Computed values

Q: What does DFT-r2SCAN give for CuGeF4 [C2/c] (on the lattice of MnGeF4)?
A: The calculated band gap is 0.72 eV.

As measured, Ba2FeF6 (I4/mmm) has an ordered moment of 3.46 μB (for Fe, 4.2 K).
Q: What does DFT-HSE06 give for Ba₂FeF₆ [I4/mmm] (FM state)?
A: The largest spin moment on one atom is 3.719 μB.

Task: estimate the DFT-HSE06 result for Hf₂TaS₂Se₄ [P3m1] (-0.8% axial strain in the [0001] direction).
Answer: density of states within about 0.2 eV of the Fermi level 0.207 states/eV per atom

Q: What does PBEsol+DMFT give for Mn2GeBr6 [P-31m]?
A: The largest lasting moment of a d shell in the paramagnet is 4.869 μB and the largest instantaneous moment of a d shell is 4.881 μB.

Q: What does GLLB-SC give for Sr₄SeTe₃ [Cmmm] (-1.2% axial strain in the [100] direction) (remark: doubtful)?
A: The mean electron mass is 0.38 m_e.

Q: What does PBEsol+DMFT give for V₂Mn [I4/mmm]?
A: The largest lasting moment of a d shell in the paramagnet is 0.113 μB, the largest instantaneous moment of a d shell is 1.874 μB and the mass enhancement of the quasiparticles is 1.232.

Q: What does DFT-HSE06 give for Ta6W5Nb [Immm] (-1.5% biaxial strain in the (001) plane)?
A: The density of states within about 0.4 eV of the Fermi level is 0.716 states/eV per atom and the mean in-plane stress, positive in tension is -5.008 GPa.

When PbTe (rocksalt, Fm-3m) is measured, the smallest direct gap is 0.32 eV (300 K, direct).
Task: estimate the DFT-HSE06 result for PbTe [P63/mmc].
Answer: calculated smallest direct gap 0.502 eV and median energy of the optical transitions 2.985 eV

Q: What does DFT-HSE06 give for In₄Al₂N₃As₃ [P3m1] (same cell size and shape as In₄Ga₂N₃As₃)?
A: The calculated band gap is 0.00 eV.

Task: estimate the revTPSS result for Cs₂RbNbOF₅ [I4mm] (remark: doubtful: a missing or small moment may come from starting with too little spin, or none).
Answer: density of states within about 0.2 eV of the Fermi level 0.551 states/eV per atom

Task: estimate the SOGGA11 result for HgZnSSe [P2/m] (same cell size and shape as CdZnSSe).
Answer: density of states within about 0.2 eV of the Fermi level 0.268 states/eV per atom

Q: What does HSE06+D3(BJ) give for C₁₀H₄F₃NO₂S [P2₁/c]?
A: The calculated band gap is 3.91 eV.

Task: estimate the DFT-PBEsol result for Ba₂Pd₂Ag [C2/c].
Answer: mean distance from the Ba site to its 15 nearest neighbours 3.534 Å

Task: estimate the DFT-HSE06 result for Zr2AgAuZn4 [Amm2].
Answer: calculated band gap 0.00 eV

Q: What does HSEsol give for TiVIr6 [P-6m2]?
A: The density of states within about 0.2 eV of the Fermi level is 0.331 states/eV per atom.

Q: What does DFT-PBEsol give for BaSrScSbO₆ [R3]?
A: The lowest optical phonon at the zone centre (negative if imaginary) is -27.18 cm⁻¹, the mean electronic relative permittivity is 4.418, the long-wavelength refractive index (mean over directions) is 2.102 and the birefringence (extraordinary less ordinary index) is -0.008.